Calculated properties

According to HSE06@PBE, Mg3HgS2Se2 (Pmm2) has a calculated E_g (direct) of 2.185 eV.
At the HSE03 level, Al₅As₃P₂ (R3m, rhombohedral) shows a calculated E_g (direct) of 2.819 eV.
At the HSE06@PBE level, InN₂OTa (C2/m, monoclinic) (under 12 GPa pressure) shows a calculated E_g (direct) of 1.934 eV.
At the GW (G0W0 from PBE) level, HfS₂Se₂Sn (P3m1, trigonal) (under 2 GPa pressure) shows a calculated E_g (direct) of 1.948 eV.
At the PBEsol level, SrLaGaO₄ (strontium lanthanum gallate) (I4mm, tetragonal) ([110] axis strained uniaxially by +2%) shows a calculated E_g (direct) of 3.452 eV.
At the PBEsol level, LaB3O6 (C2/c) (+1.2% biaxial strain in the (001) plane) shows a calculated E_g (direct) of 4.948 eV.
At the GW (G0W0 from PBE) level, cubic perovskite GeO₃Ti shows a calculated E_g (direct) of 3.361 eV.
At the B3LYP level, β-tungsten disilicide ((101̄0) plane strained biaxially by +0.75%) shows a calculated E_g (direct) of 1.522 eV.
According to PBE, SnSiO4 (C2) (+2% uniaxial strain along [100]) has a calculated E_g (direct) of 2.868 eV.
At the HSE06 level, Sc₂Se₇Ti₂ (C2/m, monoclinic) shows a calculated E_g (direct) of 0.929 eV.
According to GW (G0W0 from PBE), antiperovskite Ca₃NSb ([110] axis strained uniaxially by +2%) has a calculated E_g (direct) of 0.795 eV.
According to HSE06@PBE, B₂Ga₂N₃P (Pmm2, orthorhombic) has a calculated E_g (direct) of 2.607 eV.